1. dangling bond on an As atom bonded to two Ga and one As, near the interface of Al2O3 deposited on the As-terminated GaAs(001) surface, 1.2 Å into the GaAs from interface 1, the upper As-terminated (001) face of GaAs against Al2O3, total charge 0, reaction: among the atoms of As• + HCl, a step that breaks Cl-H and forms As-H: r2SCAN (remark: one path at one site in one model; a more direct path may be much lower; not checked against measurements) energy of the transition state relative to the neutral passivated site alone and a free H atom -1.23 eV